Relaxed structures from a DFT study of these cases:
- Sn on Zn's site with added H near the interface of amorphous Al2O3 on ZnO(11-20)
- Sn on Zn's site near the interface of amorphous Al2O3 on ZnO(11-20)

They can include metastable forms and reference structures, such as a clean host or a free molecule. Learned potentials proposed many of the starting structures, and made any amorphous part.

A periodic cell (Al50HO139SnZn63, charge +2, net moment 1 μB), relaxed in HSE06:
254
Lattice="11.2082 0 0 0 10.4233 0 0 0 24.4161" pbc="T T T"
Zn 7.541 2.696 0.228
O 3.942 7.161 0.491
O 9.633 1.745 0.562
Zn 3.827 5.157 0.597
O 7.547 10.04 0.592
Zn 9.536 10.208 0.57
O 1.855 4.632 0.737
O 7.555 4.591 0.707
O 3.768 2.083 0.818
Zn 1.846 2.621 0.76
O 9.463 7.286 0.813
Zn 1.995 7.924 0.756
Zn 7.623 7.928 0.813
O 1.997 9.82 0.794
Zn 3.742 0.076 0.904
Zn 9.305 5.254 0.9
O 6.689 2.082 2.202
Zn 10.317 2.532 2.23
Zn 6.625 5.199 2.24
Zn 4.814 7.81 2.236
Zn 6.704 0.133 2.288
O 4.712 4.656 2.28
O 6.666 7.201 2.344
O 4.852 9.799 2.329
O 10.365 9.781 2.328
Zn 1.014 10.414 2.32
O 1.009 1.979 2.36
Zn 4.854 2.688 2.367
O 10.385 4.531 2.357
Zn 1.013 5.234 2.444
O 1.105 7.188 2.406
Zn 10.46 7.825 2.406
Zn 7.583 2.634 3.845
O 3.866 1.98 3.928
O 9.441 1.972 3.908
Zn 1.989 2.588 3.941
O 7.555 4.606 3.93
Zn 3.846 5.244 3.932
O 3.885 7.221 3.896
O 7.582 9.801 3.903
Zn 3.873 10.416 3.927
Zn 9.449 10.418 3.93
O 1.996 4.568 3.994
Zn 9.429 5.181 3.967
O 9.461 7.163 3.978
Zn 2.019 7.848 3.991
Zn 7.594 7.813 3.951
O 1.999 9.818 3.971
Zn 6.675 0.004 5.52
O 6.666 1.984 5.521
Zn 4.804 2.617 5.513
Zn 10.384 2.584 5.509
Zn 6.652 5.209 5.54
Zn 4.808 7.82 5.524
O 1.048 1.967 5.568
O 4.774 4.595 5.567
O 10.392 4.562 5.586
Zn 1.046 5.2 5.587
O 1.066 7.179 5.6
O 6.664 7.188 5.59
Zn 10.398 7.793 5.573
O 4.805 9.797 5.558
O 10.385 9.775 5.57
Zn 1.037 10.414 5.554
Zn 3.845 0.001 7.115
Zn 1.989 2.6 7.145
Zn 7.613 2.577 7.127
O 9.466 1.937 7.154
O 3.867 1.979 7.164
O 1.992 4.571 7.22
O 7.588 4.556 7.167
Zn 3.844 5.233 7.168
Zn 9.46 5.174 7.195
O 3.869 7.209 7.176
O 9.463 7.155 7.202
Zn 1.994 7.813 7.194
Zn 7.603 7.8 7.189
O 1.99 9.793 7.194
O 7.586 9.778 7.165
Zn 9.46 10.382 7.186
Zn 4.916 2.717 8.603
O 6.681 1.935 8.8
O 1.059 1.95 8.792
Zn 10.365 2.55 8.759
O 10.391 4.524 8.837
O 4.802 4.65 8.822
Zn 1.03 5.191 8.802
Zn 6.698 5.218 8.768
O 1.057 7.161 8.828
Zn 4.817 7.731 8.792
Zn 10.389 7.774 8.798
O 4.774 9.777 8.794
O 10.388 9.753 8.841
Zn 1.015 10.393 8.767
Zn 6.723 10.374 8.799
O 6.695 7.193 8.868
O 3.902 2.29 10.33
Zn 1.911 2.733 10.316
O 9.464 1.866 10.397
Zn 7.588 2.54 10.428
O 7.592 4.513 10.359
O 3.91 7.131 10.442
O 9.498 7.096 10.425
Zn 2.022 7.641 10.426
O 1.93 9.65 10.407
O 7.645 9.737 10.402
O 1.966 4.668 10.487
Zn 3.899 5.148 10.509
Zn 9.468 5.104 10.477
Zn 7.634 7.77 10.488
Zn 9.506 10.297 10.519
Sn 3.841 10.419 10.498
H 4.339 2.759 11.058
O 5.047 9.571 11.781
O 1.188 1.826 11.945
Zn 10.491 2.414 11.928
Zn 6.737 5.074 12.038
O 10.482 4.37 12.077
Zn 4.888 7.68 12.099
Zn 10.405 7.65 12.054
Zn 6.787 10.305 12.13
O 6.775 1.907 12.198
O 4.834 4.533 12.232
Zn 1.076 5.191 12.23
O 1.169 7.226 12.233
O 10.429 9.624 12.212
Zn 1.07 10.245 12.167
O 6.75 7.053 12.271
O 8.005 4.185 13.173
O 2.616 9.502 13.203
Zn 5.181 2.681 13.261
O 2.411 4.222 13.345
O 9.263 6.549 13.261
O 7.991 9.296 13.279
O 9.36 1.532 13.419
O 3.555 1.651 13.43
Al 2.03 2.504 13.375
O 3.708 6.858 13.426
Al 7.88 2.501 13.515
Al 2.255 7.83 13.541
Al 7.856 7.566 13.6
Al 9.667 4.846 13.662
Al 3.875 5.125 13.769
Al 9.563 9.956 13.931
Al 3.678 0.072 14.233
O 0.231 5.519 14.346
O 0.642 2.831 14.365
O 5.335 10.172 14.548
O 11.151 0.255 14.588
O 6.76 2.037 14.814
O 4.885 4.048 14.82
Al 10.448 1.931 14.852
O 9.946 8.383 14.862
O 9.527 3.646 15.048
Al 11.127 7.061 15.117
O 1.358 8.118 15.073
Al 1.302 4.285 15.329
O 7.54 7.324 15.345
Al 6.754 0.264 15.394
O 8.544 0.036 15.517
O 2.885 5.506 15.569
O 2.56 0.268 15.679
Al 0.982 9.822 15.717
O 2.449 3.004 16.07
Al 6.195 3.191 16.057
Al 3.793 4.084 16.34
O 6.825 4.851 16.278
O 5.004 7.695 16.323
Al 8.994 7.803 16.289
Al 6.35 6.546 16.446
O 10.188 1.811 16.605
O 10.308 6.66 16.616
Al 9.964 3.561 16.786
O 0.321 4.4 16.827
O 4.702 2.619 16.949
Al 3.164 1.524 16.965
Al 3.491 6.723 16.962
O 6.349 0.073 17.086
Al 9.463 0.194 17.097
O 11.126 9.745 17.2
O 7.335 2.739 17.371
O 4.532 5.329 17.483
O 1.774 6.753 17.664
O 8.727 8.814 17.671
Al 5.039 9.118 17.656
O 3.923 0.043 17.858
Al 7.441 4.603 17.948
Al 0.188 5.896 17.962
O 7.237 6.59 18.005
O 9.202 4.445 18.132
Al 7.053 1.253 18.257
O 3.888 7.867 18.388
O 2.145 1.553 18.494
O 8.7 0.733 18.624
O 2.811 4.112 18.912
Al 7.616 8.106 18.88
Al 11.123 9.028 18.86
Al 1.338 3.038 19.148
Al 4.516 4.499 19.087
O 10.717 7.302 19.096
Al 2.361 7.604 19.113
O 6.156 9.098 19.144
Al 2.843 0.095 19.236
O 6.27 4.164 19.232
O 1.653 9.2 19.274
O 10.877 2.385 19.357
O 0.401 4.734 19.362
Al 9.987 3.949 19.731
O 6.306 1.47 19.922
Al 9.708 1.263 20.096
O 10.409 9.949 20.174
O 8.658 2.782 20.284
Al 6.992 3.131 20.529
O 2.184 6.616 20.467
O 8.184 7.739 20.484
Al 5.748 10.252 20.459
Al 9.824 6.965 20.631
Al 2.355 4.793 20.71
O 3.947 10.282 20.655
O 4.211 4.737 20.813
O 1.759 3.05 20.909
O 9.501 5.237 20.879
O 11.054 7.66 21.74
O 6.899 4.382 21.796
O 6.668 9.643 21.83
Al 10.892 9.909 21.943
O 1.402 0.139 21.991
O 10.149 1.16 21.952
Al 5.316 5.077 22.126
O 5.48 6.835 22.132
Al 1.618 7.107 22.123
Al 7.118 7.779 22.109
Al 1.653 1.937 22.211
Al 3.156 10.098 22.334
O 1.849 5.293 22.377
Al 8.684 4.944 22.479
O 2.955 8.264 22.507
O 3.315 1.555 22.701
O 8.501 6.787 22.753
O 8.812 3.306 23.073
Al 10.124 2.253 23.354
Al 4.593 7.913 23.39
O 10.164 9.225 23.423
O 0.679 2.692 23.503
O 4.645 4.155 23.5
Al 10.223 7.375 23.536
O 6.132 1.561 23.616
O 10.317 5.33 23.575
O 4.529 9.796 23.561
Al 6.369 10.151 23.598
Al 4.562 2.379 23.657
Al 0.854 5.147 23.777
O 6.401 8.238 23.788
O 0.873 7.019 23.89

A periodic cell (Al50HO139SnZn63, charge +1), relaxed in HSE06:
254
Lattice="11.2082 0 0 0 10.4233 0 0 0 24.4161" pbc="T T T"
Zn 7.541 2.703 0.238
O 3.94 7.169 0.488
O 9.629 1.749 0.563
Zn 3.824 5.165 0.596
O 7.546 10.049 0.59
Zn 9.535 10.213 0.573
O 1.852 4.641 0.735
O 7.551 4.605 0.694
O 3.767 2.091 0.818
Zn 1.845 2.63 0.765
O 9.463 7.297 0.813
Zn 1.995 7.934 0.759
Zn 7.622 7.937 0.814
O 1.992 9.831 0.787
Zn 3.737 0.085 0.909
Zn 9.3 5.264 0.903
O 6.692 2.091 2.194
Zn 10.316 2.535 2.236
Zn 6.625 5.203 2.239
Zn 4.816 7.817 2.239
Zn 6.704 0.14 2.293
O 10.382 4.536 2.349
O 4.713 4.659 2.266
O 6.667 7.206 2.339
O 4.853 9.806 2.322
O 10.364 9.787 2.326
Zn 1.014 10.419 2.323
O 1.008 1.984 2.359
Zn 4.854 2.692 2.375
Zn 1.008 5.242 2.446
O 1.104 7.194 2.4
Zn 10.46 7.832 2.412
O 3.864 1.978 3.923
O 9.438 1.974 3.905
Zn 1.989 2.589 3.949
Zn 7.579 2.635 3.853
O 7.554 4.608 3.917
Zn 3.844 5.246 3.921
O 3.885 7.223 3.883
O 7.584 9.8 3.896
Zn 3.872 10.416 3.933
Zn 9.449 10.419 3.939
O 1.994 4.569 3.982
Zn 9.426 5.182 3.968
O 9.46 7.164 3.973
Zn 2.02 7.848 3.994
Zn 7.592 7.812 3.957
O 1.996 9.819 3.964
O 6.663 1.974 5.511
Zn 4.797 2.598 5.532
Zn 10.379 2.579 5.52
O 4.774 4.576 5.524
Zn 6.646 5.197 5.542
Zn 4.807 7.816 5.529
O 4.808 9.793 5.543
Zn 6.677 10.417 5.528
O 1.044 1.964 5.563
O 10.394 4.558 5.57
Zn 1.048 5.193 5.589
O 1.063 7.173 5.586
O 6.665 7.18 5.585
Zn 10.399 7.792 5.578
O 10.386 9.774 5.567
Zn 1.041 10.411 5.564
O 9.453 1.927 7.148
Zn 7.591 2.556 7.142
O 7.604 4.534 7.14
Zn 3.837 5.215 7.133
O 3.855 7.186 7.14
Zn 3.87 10.387 7.146
O 3.87 1.953 7.173
Zn 1.991 2.567 7.16
O 1.982 4.543 7.207
Zn 9.46 5.17 7.186
O 9.466 7.152 7.196
Zn 1.997 7.812 7.191
Zn 7.6 7.794 7.196
O 1.992 9.791 7.184
O 7.595 9.772 7.159
Zn 9.468 10.373 7.201
Zn 4.876 2.725 8.652
O 4.85 4.692 8.714
O 4.797 9.625 8.735
O 1.04 1.925 8.791
O 6.645 1.907 8.793
Zn 10.356 2.535 8.759
O 10.371 4.51 8.818
Zn 1.011 5.193 8.783
Zn 6.726 5.198 8.758
O 1.049 7.159 8.799
Zn 4.814 7.618 8.802
Zn 10.39 7.773 8.803
O 10.4 9.752 8.847
Zn 6.682 10.33 8.798
Zn 1.055 10.355 8.805
O 6.729 7.17 8.867
Zn 1.881 2.766 10.296
Sn 3.906 0.002 10.449
O 9.45 1.866 10.397
Zn 7.559 2.511 10.419
O 3.849 2.924 10.361
O 7.603 4.488 10.36
O 3.913 6.975 10.431
O 9.506 7.09 10.432
Zn 2.057 7.566 10.412
O 1.985 9.559 10.385
O 7.645 9.744 10.402
O 1.857 4.729 10.489
Zn 3.912 4.986 10.525
Zn 9.478 5.093 10.475
Zn 7.631 7.779 10.493
Zn 9.498 10.298 10.521
H 4.162 2.256 10.977
O 5.049 9.407 11.708
O 1.182 1.833 11.929
Zn 10.485 2.415 11.922
Zn 6.786 5.092 12.044
Zn 10.422 7.667 12.046
O 10.476 4.368 12.088
Zn 4.883 7.557 12.071
Zn 1.118 10.236 12.074
Zn 6.706 10.254 12.134
O 6.745 1.891 12.191
Zn 1.075 5.215 12.244
O 10.45 9.646 12.206
O 6.8 7.056 12.273
O 1.173 7.251 12.255
O 4.899 4.655 12.354
Zn 5.139 2.785 13.138
O 8.019 4.167 13.187
O 2.606 9.549 13.219
Al 2.032 2.527 13.342
O 9.291 6.558 13.288
O 8 9.319 13.278
O 9.354 1.543 13.429
O 3.566 1.696 13.441
O 2.428 4.245 13.364
Al 7.85 2.48 13.494
O 3.702 6.895 13.483
Al 2.262 7.875 13.543
Al 7.882 7.587 13.602
Al 9.672 4.844 13.665
Al 3.881 5.165 13.829
Al 9.576 9.985 13.918
Al 3.684 0.11 14.227
O 0.663 2.835 14.368
O 0.249 5.522 14.353
O 5.341 10.183 14.527
O 11.142 0.28 14.609
O 6.777 2.039 14.829
Al 10.454 1.956 14.854
O 4.874 4.048 14.874
O 9.958 8.409 14.852
O 9.556 3.671 15.063
Al 11.128 7.074 15.092
O 1.36 8.136 15.081
Al 1.313 4.291 15.33
Al 6.756 0.275 15.384
O 7.559 7.353 15.353
O 8.544 0.032 15.532
O 2.891 5.516 15.597
O 2.571 0.287 15.691
Al 0.989 9.841 15.709
Al 6.179 3.206 16.038
O 2.438 3.019 16.119
O 6.829 4.869 16.279
O 5.018 7.702 16.34
Al 9.016 7.844 16.281
Al 3.789 4.088 16.373
Al 6.375 6.566 16.445
O 10.189 1.833 16.612
O 10.322 6.688 16.608
Al 9.974 3.582 16.79
O 0.329 4.418 16.837
Al 3.164 1.534 16.978
O 4.702 2.625 16.99
Al 3.5 6.731 16.973
O 6.344 0.076 17.08
Al 9.471 0.22 17.093
O 11.132 9.764 17.203
O 7.321 2.757 17.373
O 4.528 5.338 17.512
O 1.78 6.763 17.676
O 8.745 8.82 17.69
Al 5.044 9.128 17.656
O 3.927 0.052 17.874
Al 7.435 4.604 17.945
Al 0.193 5.911 17.956
O 7.235 6.597 18.018
O 9.199 4.455 18.138
Al 7.043 1.265 18.244
O 3.888 7.886 18.396
O 2.143 1.556 18.513
O 8.694 0.751 18.621
O 2.807 4.116 18.93
Al 7.62 8.112 18.881
Al 11.116 9.038 18.853
Al 4.517 4.496 19.096
O 10.718 7.31 19.099
Al 2.362 7.615 19.118
O 6.162 9.106 19.147
Al 2.842 0.097 19.242
Al 1.336 3.045 19.15
O 6.273 4.174 19.245
O 1.646 9.207 19.286
O 10.874 2.396 19.36
O 0.399 4.748 19.369
Al 9.986 3.962 19.732
O 6.307 1.478 19.923
Al 9.703 1.273 20.091
O 10.404 9.958 20.173
O 8.66 2.792 20.293
Al 6.994 3.138 20.531
O 2.189 6.626 20.474
O 8.186 7.747 20.491
Al 5.749 10.261 20.457
Al 9.826 6.971 20.629
Al 2.35 4.8 20.71
O 3.948 10.287 20.662
O 4.208 4.739 20.823
O 1.747 3.059 20.917
O 9.498 5.247 20.885
O 11.052 7.666 21.741
O 6.899 4.386 21.804
O 6.667 9.652 21.831
Al 10.888 9.918 21.941
O 1.399 0.145 21.995
O 10.147 1.167 21.953
Al 5.316 5.082 22.129
O 5.48 6.841 22.133
Al 1.616 7.116 22.124
Al 7.118 7.788 22.11
Al 1.649 1.943 22.214
Al 3.154 10.106 22.337
O 1.843 5.301 22.379
Al 8.679 4.951 22.485
O 2.954 8.273 22.509
O 3.312 1.562 22.702
O 8.496 6.794 22.76
O 8.814 3.314 23.079
Al 10.123 2.258 23.356
Al 4.591 7.921 23.39
O 10.16 9.233 23.421
O 0.676 2.693 23.509
O 4.644 4.161 23.502
Al 10.22 7.383 23.537
O 6.13 1.569 23.614
O 10.316 5.341 23.576
O 4.528 9.804 23.563
Al 6.367 10.159 23.599
Al 4.56 2.386 23.658
Al 0.851 5.161 23.78
O 6.399 8.246 23.788
O 0.872 7.031 23.89

A periodic cell (Al50HO139SnZn63, charge +1), relaxed in HSE06:
254
Lattice="11.2082 0 0 0 10.4233 0 0 0 24.4161" pbc="T T T"
Zn 7.532 2.699 0.231
O 3.937 7.162 0.487
O 9.633 1.741 0.564
Zn 3.822 5.158 0.594
O 7.543 10.042 0.584
Zn 9.533 10.206 0.569
O 1.85 4.633 0.732
O 7.548 4.597 0.701
O 3.764 2.084 0.82
Zn 1.841 2.622 0.761
O 9.46 7.29 0.813
Zn 1.991 7.925 0.753
Zn 7.619 7.926 0.803
O 1.991 9.822 0.795
Zn 3.736 0.077 0.901
Zn 9.299 5.255 0.9
O 6.69 2.082 2.198
Zn 10.318 2.528 2.234
Zn 6.622 5.197 2.24
Zn 4.815 7.811 2.231
Zn 6.705 0.132 2.285
O 4.711 4.651 2.269
O 6.666 7.2 2.337
O 4.852 9.8 2.319
O 10.364 9.78 2.325
Zn 1.013 10.412 2.326
O 1.012 1.978 2.364
Zn 4.852 2.684 2.376
O 10.383 4.528 2.35
Zn 1.01 5.233 2.442
O 1.103 7.186 2.401
Zn 10.459 7.824 2.407
Zn 7.583 2.628 3.849
O 3.869 1.974 3.937
O 9.444 1.968 3.91
O 7.557 4.601 3.92
Zn 3.848 5.237 3.925
O 3.888 7.215 3.88
O 7.587 9.792 3.891
Zn 3.874 10.411 3.926
Zn 9.452 10.412 3.936
Zn 1.993 2.582 3.953
O 1.996 4.563 3.984
Zn 9.43 5.174 3.968
O 9.463 7.157 3.974
Zn 2.022 7.841 3.99
Zn 7.595 7.805 3.95
O 2 9.812 3.968
O 6.673 1.965 5.512
Zn 4.807 2.587 5.544
Zn 10.39 2.573 5.52
O 4.781 4.565 5.534
Zn 6.653 5.192 5.542
Zn 4.81 7.811 5.52
O 4.811 9.79 5.54
Zn 6.684 10.408 5.521
O 1.056 1.957 5.577
O 10.398 4.552 5.574
Zn 1.051 5.189 5.588
O 1.069 7.169 5.587
O 6.668 7.175 5.583
Zn 10.403 7.784 5.575
O 10.393 9.768 5.566
Zn 1.048 10.403 5.567
Zn 7.608 2.545 7.136
O 7.604 4.524 7.145
Zn 3.84 5.199 7.134
O 3.857 7.166 7.128
Zn 3.878 10.392 7.138
O 9.473 1.924 7.159
O 3.893 1.957 7.21
Zn 2.006 2.558 7.172
O 1.989 4.532 7.204
Zn 9.465 5.16 7.192
O 9.47 7.142 7.195
Zn 2.002 7.808 7.191
Zn 7.609 7.787 7.19
O 2.004 9.79 7.193
O 7.605 9.765 7.152
Zn 9.476 10.368 7.199
Zn 4.893 2.739 8.691
O 4.819 9.591 8.704
O 1.089 1.934 8.829
O 6.654 1.901 8.786
Zn 10.393 2.526 8.766
O 10.385 4.5 8.822
O 4.834 4.69 8.755
Zn 1.02 5.177 8.778
Zn 6.736 5.184 8.766
O 1.047 7.14 8.788
Zn 4.833 7.589 8.773
Zn 10.393 7.768 8.801
O 10.41 9.748 8.841
Zn 6.698 10.325 8.792
Zn 1.058 10.362 8.808
O 6.742 7.152 8.863
Zn 1.922 2.787 10.345
O 9.484 1.851 10.394
Zn 7.611 2.5 10.388
O 7.621 4.477 10.355
O 3.904 7.038 10.417
O 9.519 7.087 10.432
Zn 2.017 7.53 10.422
O 1.955 9.519 10.386
O 7.659 9.733 10.387
Sn 3.892 10.267 10.424
O 3.963 2.835 10.542
O 1.906 4.736 10.484
Zn 3.906 5.057 10.509
Zn 9.496 5.091 10.484
Zn 7.641 7.769 10.494
Zn 9.514 10.282 10.527
H 3.969 1.849 10.612
O 5.079 9.36 11.695
O 1.193 1.83 11.945
Zn 10.489 2.403 11.944
O 6.734 1.865 12.119
O 10.497 4.362 12.086
Zn 6.82 5.092 12.053
Zn 4.893 7.519 12.095
Zn 10.422 7.658 12.065
Zn 1.127 10.238 12.098
Zn 6.72 10.228 12.132
O 10.465 9.639 12.204
O 4.904 4.711 12.29
Zn 1.088 5.203 12.272
O 6.81 7.049 12.268
O 1.178 7.237 12.264
Zn 4.953 2.73 12.493
O 8.032 4.131 13.166
O 2.639 9.537 13.199
O 2.456 4.227 13.327
O 9.277 6.532 13.266
O 8.023 9.302 13.253
O 9.327 1.542 13.427
O 3.585 1.694 13.412
Al 2.043 2.515 13.377
Al 7.785 2.454 13.466
O 3.705 6.87 13.489
Al 7.891 7.579 13.603
Al 2.278 7.867 13.55
Al 9.673 4.829 13.666
Al 3.909 5.133 13.819
Al 9.58 9.978 13.92
Al 3.716 0.118 14.209
O 0.654 2.847 14.369
O 0.257 5.525 14.36
O 5.366 10.15 14.498
O 11.141 0.29 14.6
O 6.81 2.009 14.842
Al 10.432 1.97 14.848
O 9.971 8.387 14.83
O 4.884 4.113 14.898
O 9.565 3.687 15.072
Al 11.155 7.073 15.115
O 1.374 8.151 15.082
Al 6.759 0.27 15.382
Al 1.302 4.296 15.363
O 7.56 7.36 15.351
O 8.547 10.407 15.53
O 2.846 5.514 15.611
O 2.582 0.301 15.661
Al 0.997 9.858 15.703
Al 6.167 3.216 15.979
O 2.438 3.018 16.101
O 6.85 4.872 16.265
O 5.009 7.695 16.335
Al 9.02 7.851 16.274
Al 3.793 4.096 16.356
Al 6.37 6.56 16.437
O 10.166 1.828 16.603
O 10.325 6.692 16.616
Al 9.956 3.577 16.8
O 0.318 4.405 16.864
Al 3.173 1.541 16.963
O 4.699 2.623 16.969
Al 3.486 6.725 16.971
O 6.339 0.066 17.075
Al 9.462 0.213 17.092
O 11.132 9.766 17.193
O 7.303 2.764 17.358
O 4.521 5.339 17.513
Al 5.038 9.12 17.648
O 1.765 6.765 17.681
O 8.757 8.813 17.7
O 3.92 0.046 17.858
Al 7.42 4.59 17.933
Al 0.184 5.909 17.971
O 7.223 6.598 18.014
O 9.187 4.453 18.148
Al 7.028 1.273 18.228
O 3.876 7.887 18.391
O 2.138 1.554 18.495
O 8.679 0.754 18.614
Al 11.103 9.034 18.845
O 2.794 4.114 18.923
Al 7.614 8.105 18.877
Al 1.327 3.038 19.14
Al 4.505 4.492 19.09
O 10.71 7.306 19.106
Al 2.353 7.618 19.117
O 6.154 9.099 19.143
Al 2.835 0.095 19.227
O 6.262 4.172 19.244
O 10.862 2.394 19.348
O 1.634 9.209 19.282
O 0.395 4.747 19.389
Al 9.976 3.958 19.736
O 6.296 1.476 19.915
Al 9.691 1.27 20.083
O 10.394 9.956 20.169
O 8.653 2.786 20.3
Al 5.742 10.257 20.447
Al 6.984 3.133 20.523
O 2.184 6.627 20.472
O 8.176 7.741 20.491
Al 9.815 6.965 20.629
Al 2.329 4.796 20.696
O 3.938 10.285 20.653
O 4.193 4.732 20.818
O 1.739 3.046 20.908
O 9.486 5.242 20.89
O 11.042 7.657 21.744
O 6.889 4.377 21.804
O 6.656 9.649 21.826
Al 10.88 9.915 21.936
O 1.391 0.139 21.996
O 10.143 1.165 21.95
Al 5.303 5.075 22.12
O 5.471 6.834 22.131
Al 1.609 7.108 22.121
Al 7.109 7.782 22.104
Al 1.642 1.937 22.209
Al 3.148 10.101 22.328
O 1.83 5.293 22.37
Al 8.664 4.944 22.483
O 2.946 8.267 22.51
O 3.304 1.556 22.703
O 8.484 6.787 22.764
O 8.806 3.309 23.085
Al 10.118 2.253 23.355
Al 4.584 7.915 23.385
O 10.154 9.227 23.418
O 0.672 2.692 23.506
O 4.636 4.156 23.5
Al 10.214 7.375 23.533
O 6.123 1.563 23.617
O 10.309 5.334 23.577
O 4.521 9.799 23.558
Al 6.361 10.153 23.592
Al 4.552 2.381 23.656
Al 0.845 5.149 23.775
O 6.391 8.242 23.784
O 0.868 7.021 23.89
